Simulation summary

crystal  symmetry  case  method  remark  result
ordered Al$_{0.5}$Sc$_{0.5}$N  No. 12  (100) biaxial strain, ε = -3%  DFT-PBEsol  doubtful  total (electronic + ionic) dielectric constant 36.0
YPt$_3$Ga$_4$  No. 123  -  PET-OMat-S (machine-learned potential)  -  formation energy per atom -0.78 eV atom⁻¹
HgSnSTe  No. 12  -  DFT-PBEsol  -  atomic volume 25.3 Å³/atom
TaAg  No. 123  -  r2SCAN+rVV10  -  formation energy per atom 0.40 eV atom⁻¹
BaN$_6$  No. 70  -  r2SCAN+D3(BJ)  -  m$_h$* (harmonic average over directions) 5.186 m_0
Ag2AsGaO4  P-3m1  -  MACE-MPA-0 (machine-learned potential)  -  min. optical phonon freq. at Γ (imag. as negative) -74.30 cm^-1
AlSc$_3$GaN$_5$  No. 160  -  PET-OMat-S (machine-learned potential)  -  min. optical phonon freq. at Γ (imag. as negative) 83.81 cm^-1; direction-averaged lattice contribution to the thermal conductivity at room temperature 4.867 W m-1 K-1; phonon thermal conductivity perpendicular to the c-axis at room temperature 5.801 W m-1 K-1; lattice thermal conductivity in the c direction at room temperature 2.998 W m-1 K-1; average lattice thermal conductivity of the isotopically pure crystal at room temperature 4.872 W m-1 K-1
TaNbMn  No. 46  -  r2SCAN+rVV10  -  formation energy per atom 0.13 eV atom⁻¹